Calculated properties

PBEsol at r2SCAN's lattice gives B on Mg's site next to Ti on Mg's site in MgO (Fm-3m) (charge +2, C1 but nearly Cs symmetry, local vibrational mode: the highest of 4) (remark: its lab check passed, but had no case like this) an ω_harm of 1144 cm-1.

LAK on r2SCAN geometries gives an O atom (bonded to 1 In, 1 Ga and 2 Zn; to 1 In, 1 Ga and 1 Zn without the defect; 3.09 Å from the defect) at interstitial H (charge -1; as H on metal; nearest metals Ga at 1.6 Å, In at 2.6 Å, Zn at 2.7 Å, In at 3.4 Å and Ga at 3.6 Å) in low-density amorphous InGaZnO4 (4.75 g/cm³) (remark: such values missed their lab check; a learned potential made the glass; usually not the lowest form at this charge) a ¹⁷O NMR quadrupolar coupling parameter C_Q of 2.76 MHz.

r2SCAN meta-GGA gives Cl on O's site next to interstitial H in α-Al2O3 (R-3c) (charge 0, C1 symmetry, local vibrational mode: the 3rd highest of 3, a bend or wag of H across its bonds to Al and Al) an ω_harm of 1324 cm-1, a harmonic frequency calculated in the 80-atom host supercell with one k-point of 1339 cm-1 and a harmonic vibrational frequency of the deuterated defect (H → D) of 975 cm-1.

r2SCAN+rVV10 predicts that a free-standing (10-10) film of 8 cation layers cut from α (corundum, R-3c) Al2O3 (indexed on a 4.8 × 4.8 × 13.0 Å cell, 2×1 cell, bare, doped with 1 Y for Al per 123 Å² cell, dopants in the outermost cation layer) (remark: not checked against measurements) has a solution energy (taking up bixbyite Y2O3 and giving off corundum) of -0.479 eV per Y and a ΔE_vac(doped) − ΔE_vac(undoped) with ΔE_vac taken as dopant-side face minus far face of -0.46 eV.

rev-vdW-DF2//r2SCAN+rVV10 predicts that the reaction SiH2* → SiH* + H* (decomposition of an adsorbed fragment; the group's H moves to a surface Si atom that is bonded to its site) bridging neighbouring atoms of two dimers in one row (Si and Si) on otherwise clean 2×1-reconstructed Si(001) with one P atom at the closest like top site that shares no bond with the site (A = 2.36 nm² per surface cell) (remark: not checked against measurements; a structure isn't fully relaxed) has an energy of reaction of 0.13 eV.

transition-state theory on r2SCAN+rVV10 predicts that tetrakis(dimethylamido)hafnium adsorbed on a full inhibitor layer of butanethiol (bound by BuSH → C4H9S* + H*; 0.7 per nm²) on a-SiO2 in the dried state (surface concentration of free OH: 1.4/nm²) with Si sites that are strained and exposed (A = 1.45 nm² per cell) (remark: not checked against measurements; one patch of a glass that a learned potential made; the slab has a lower form; with estimated vibrations) has an Arrhenius activation energy E_a,des for desorption of the intact molecule, T = 250 °C of 2.01 eV, a log10 of the desorption prefactor of the molecularly adsorbed species in s⁻¹ at 250 °C of 24.4, a base-10 logarithm of the rate constant for desorption of the intact molecule in s⁻¹ at 150 °C of 0.5, a base-10 logarithm of the rate constant for desorption of the intact molecule in s⁻¹ at 250 °C of 5.1 and a base-10 logarithm of the rate constant for desorption of the intact molecule in s⁻¹ at 350 °C of 8.2.

LAK on r2SCAN geometries gives an O atom (bonded to 4 Zn; 3.02 Å from the defect) at an O vacancy holding one H (charge -1; as H on metal; the missing O was bonded to 1 In and 3 Zn; nearest metals In at 1.4 Å, Zn at 1.8 Å, Zn at 2.1 Å, Zn at 2.7 Å and Zn at 3.3 Å) in amorphous In-Zn mixed oxide with a molar In-to-Zn ratio of 1:3 (remark: such values missed their lab check; a learned potential made the glass; it may ionize in a larger cell; metals trap two of the electrons, and in HSE06 such forms are almost never as stable as charge +1) a ¹⁷O NMR quadrupolar coupling parameter C_Q of -2.28 MHz.

scalar-relativistic ωB97M-V predicts that a free pair of neutral tellurium and rhenium atoms (lowest state identified, spin-unrestricted SCF) (remark: unlike r2SCAN's) has a N↑ − N↓ at 0.5 Å separation of 3, a N↑ − N↓ at 1.8 Å separation of 3 and a N↑ − N↓ at 2 Å separation of 3.

rev-vdW-DF2//r2SCAN+rVV10 gives the reaction Zn* + 2 CH3OH(g) → Zn vacancy holding 2 H + Zn(OCH3)2(g) at a top Zn atom (originally bonded to 3 O) on bare wurtzite ZnO(10-10) (1.34 nm² cell) (remark: r2SCAN+rVV10 missed its lab check on which materials etch) an overall reaction energy, normalised to the number of atoms removed of 0.70 eV.

RPBE//rev-vdW-DF2 gives the dissociation step *SiH3OH → *SiH3 + *OH on the (110) facet of Mo (remark: it probably has a faster way to split) a forward barrier E_a,fwd, referenced to the adsorbed reactant of 0.70 eV and a transition-state energy relative to the gas-phase reactant of -1.21 eV.

RPBE//rev-vdW-DF2 gives the reaction SiH2OC(CH3)(CHC(CH3)(O))* → acac* + SiH2* on Si-terminated PtSi(011) (axes b < a < c) (acac: acetylacetonate) (remark: not checked against measurements) a reaction energy at infinite separation of the adsorbed species of 0.14 eV.

RPBE//rev-vdW-DF2 gives the elementary step CH2NH2* + * → CH2* + NH2* on tetragonal MoSi2(112) with Si termination (remark: not checked against measurements) a reaction energy at infinite separation of the adsorbed species of -0.76 eV.

RPBE//rev-vdW-DF2 gives Al/Rh-terminated RhAl(110) with adsorbed CH2CHCCH (remark: the same calculation in rev-vdW-DF2 missed its lab check) a surface binding energy of the adsorbate, E_b (negative if bound) of -1.19 eV and a ΔE_form (ref. CH4(g) and H2(g)) of 5.93 eV.

rev-vdW-DF2 gives C* on Ir(111) with 7.8 pre-adsorbed CH* per nm² (in-plane cell area 1.03 nm²) a nearest surface Ir distance from adsorbate C of 1.92 angstrom.

rev-vdW-DF2 gives HMe-amd adsorbed on Co(0001) (HMe-amd: N,N'-dimethylacetamidine) a change in zero-point energy upon adsorption of 0.04 eV, a net Bader charge of the adsorbate of -0.36 e, a ΔΦ (after minus before adsorption) at one adsorbate per 0.85 nm² of -1.63 eV and a highest harmonic wavenumber of the adsorbate of 3309 cm-1.

r2SCAN+rVV10 predicts that a vacuum-separated Hf0.5Zr0.5O2 (110) slab containing 2 cation planes and constructed from the tetragonal structure (space group P42/nmc) (indexed on a 3.6 × 3.6 × 5.2 Å cell, Hf and Zr in alternate planes, in-plane lattice relaxed, with areas as cut, bare, held to its symmetry) (remark: not checked against measurements; the film left that phase as it relaxed, and what it became depends on the search) has a mean bond length in cation plane 1 from each surface, averaged over both sides of 2.110 angstrom.

r2SCAN meta-GGA predicts that substoichiometric polar Pca2_1 Hf0.75Zr0.25O2 with uncompensated oxygen vacancies occupying 4.69% of the O sublattice (relaxed lattice parameters and positions (zero stress), one Hf24Zr8O61 SQS, no configurational averaging) (remark: not checked against measurements) has an a-axis length of 5.250 angstrom, a unit-cell edge b of 5.038 angstrom and a unit-cell parameter c of 5.052 angstrom.

DFT (PBEsol) gives cubic iron (Fe) (Im-3m, No. 229) (fully relaxed (001)[100] shear deformation) a strain along the plane normal under 18.4% shear of 1.6 %, a strain along the plane normal under 18.8% shear of 1.5 % and a strain along the plane normal under 19.2% shear of 0.6 %.

PBEsol + Boltzmann transport with a constant mean free path gives orthorhombic Sc3Ni4Si4 (Immm, No. 71) (r2SCAN-relaxed structure, a < b < c) (remark: not checked against measurements) a relative resistivity change in a transverse magnetic field (orbital effect, averaged over three axes, B times mean free path of 100 T nm) of 2.4 %, a relative resistivity change in a transverse magnetic field (orbital effect, averaged over three axes, B times mean free path of 1000 T nm) of 53 %, a longitudinal orbital magnetoresistance Δρ/ρ at Bℓ = 100 T nm, averaged over three axes of 1.2 % and a longitudinal orbital magnetoresistance Δρ/ρ at Bℓ = 1000 T nm, averaged over three axes of 21 %.

r2SCAN+rVV10 gives the reaction Al(CH3)3(g) → Al(CH3)2* + CH3* (dissociative adsorption; Al(CH3)2 goes to the P atom and CH3 to the Ga atom) at two bonded surface atoms (bare Ga and bare P) on adsorbate-free GaP(110) (in-plane supercell area of 1.25 nm²) (remark: so low a frequency is only rough) a lower limit for the imaginary reaction-coordinate frequency of the activated complex of 51 cm-1.

HSE06 on r2SCAN geometries predicts that an O atom (bonded to 2 Ga and 1 Zn; 3.16 Å from the defect) at interstitial H (charge -1; as H on metal; nearest metals Ga at 1.6 Å, Zn at 2.6 Å, Zn at 2.9 Å, Zn at 3.0 Å and Zn at 3.0 Å) in a-InGaZnO (In:Ga:Zn = 1:1:4) (remark: such values missed their lab check; a learned potential made the glass; usually not the lowest form at this charge) has a ¹⁷O NMR quadrupolar coupling parameter C_Q of 5.87 MHz.

r2SCAN with half a core hole gives an O atom (neighbours Ga at 1.90 Å (which has 5 O), Zn at 2.16 Å (4 O), In at 2.16 Å (5 O), Zn at 2.17 Å (5 O); 2.49 Å from the defect) at an O vacancy (charge +2; the missing O was bonded to 3 In and 1 Ga; nearest metals In at 2.3 Å, In at 2.3 Å, Ga at 2.5 Å, In at 2.6 Å and In at 3.4 Å) in amorphous In-Ga-Zn oxide (In:Ga:Zn = 5:1:3) (1 eV broadening, energy scale calibrated to ZnO's measured peak) (remark: not checked against measurements; a learned potential made the glass) an O K-edge absorption intensity at the top of peak 1 of 2 (as a cross section) of 1.29 Mb and a cross section at the 2nd of 2 maxima in the O K-edge NEXAFS of 0.67 Mb.

LAK on r2SCAN geometries gives bulk SiGe (F-43m) in which 0.926% of the germanium sites are occupied by indium (impurity density 2.2×10²⁰ cm⁻³) (atomically ordered alloy, neutral dopants on a regular lattice, r2SCAN cell of the dopant-free crystal, SOC off) (remark: not checked against measurements) a L-valley offset from the conduction band edge in the undoped material of 0.450 eV and a shift of the L-point conduction band valley relative to E_C after doping of 0.002 eV.

r2SCAN with semicore states gives an O atom (bonded to 4 In at 2.06 to 2.27 Å) in a-InGaZnO (In:Ga:Zn = 4:1:1) (melt-quench model no. 2, without defects) (remark: such values missed their lab check; a learned potential made the glass) a ¹⁷O NMR quadrupolar coupling parameter C_Q of -1.88 MHz.

CCSD(T)//ωB97X-D3(BJ) predicts that the gas-phase dissociative electron attachment e⁻ + SiHF2Cl → SiF2Cl⁻ + H (remark: not checked against measurements) has a thermodynamic threshold (T = 0 K) of 1.54 eV.

r2SCAN+rVV10//rev-vdW-DF2 predicts that an atomic F overlayer on Si-terminated IrSi(011), with axes b < a < c (in-plane cell area 1.57 nm²) (remark: not checked against measurements; the surface itself rearranges; may be far too high, as forms that rebuild the surface were set aside) has an adsorbate formation energy averaged over the layer, 7.6 nm⁻², with the chemical potential set by F2(g) of -4.05 eV.

HSE06-D3//r2SCAN+rVV10 gives Cl2 adsorbed on β-Si3N4(0001) with 6.0 OH and 6.0 NH per nm² (coverage 0.67 per nm², intact) (remark: not checked against measurements; the surface is metastable, as it has a lower form) an adsorption energy, negative when adsorption is favourable of -0.35 eV.

r2SCAN+rVV10 gives tetragonal Hf0.5Zr0.5O2 (P42/nmc) (ε_xx = ε_yy = -1% referred to the polar phase's (111) plane, this phase's own lowest-energy orientation, one SQS realization, Hf16Zr16O64) a cell volume divided by the number of cation sites of 33.10 Å3 and a (σ_xx + σ_yy)/2 with z along the plane normal, tensile positive of -1.9 GPa.

ωB97X-D3(BJ) gives the product complex of the gas-phase ligand exchange Cu(dmap)2 + SiH2Cl2 → Cu(dmap)Cl + SiH2ClOCH(CH2N(CH3)2)(CH3) (doublet; dmap: 1-dimethylamino-2-propoxide) an entropy change from the isolated reactants at 298 K and 1 bar of -183.2 J/(mol K), a Σq_Hirshfeld (atoms of reactant 1) of 0.31 e and a spin density summed over the first reactant's atoms of 0.94.

RPBE//rev-vdW-DF2 predicts that SiClN(CH3)2/CoSi2(111) (Si-terminated) (remark: the same calculation in rev-vdW-DF2 missed its lab check) has a formation energy referenced to gas-phase CH4, NH3, SiH4, HCl and H2 of 1.01 eV.

scalar-relativistic r2SCAN gives a free pair of neutral helium and cadmium atoms (lowest electronic state found, positive when Cd carries the partial positive charge) a μ(R = 0.07 Å) of -0.09 D, a μ(R = 0.1 Å) of -0.05 D, a μ(R = 0.125 Å) of -0.05 D, a μ(R = 0.15 Å) of -0.06 D, a μ(R = 0.2 Å) of -0.05 D and a μ(R = 0.25 Å) of 0.00 D.

PBEsol ΔSCF on r2SCAN+rVV10 geometries gives a surface W atom (bonded to 10 W, and to O of the adsorbate; 0.1 Å above the adsorbate-free surface's top heavy atom) beside reacted AlMe2(OiPr) (split into C4H10AlO (on W) and CH3 (on W)) on clean W(110) surface (adsorption density 0.88 nm⁻²) (remark: its lab check passed, but had no case like this; other products may be lower) a W 4f7/2 BE (vs. E_F, one-point calibration to experiment) of 31.51 eV and a ΔE_B(W 4f7/2) relative to the substrate line of 0.12 eV.